Simulation summary

Task: estimate the r2SCAN result for ZrCu2 in Cmcm (remark: without LO-TO splitting).
Answer: top zone-centre optical mode 205 cm^-1

Q: What does PBEsol give for Cs2SnPbSb2 in Pm?
A: The volume per atom is 40.7 Å^3/atom.

Q: What does r2SCAN give for Sr3CaAg6In2 in Pm?
A: The mass per unit volume is 6.274 g/cm3, the ⟨dNN⟩ is 2.969 angstrom, the lattice constant a is 7.835 angstrom, the lattice parameter b is 4.837 angstrom, the c is 8.247 angstrom and the lattice angle β of the conventional cell is 92.43 degrees.

Q: What does r2SCAN give for BaMgBiF in P4/nmm?
A: The volume per atom is 26.8 Å^3/atom.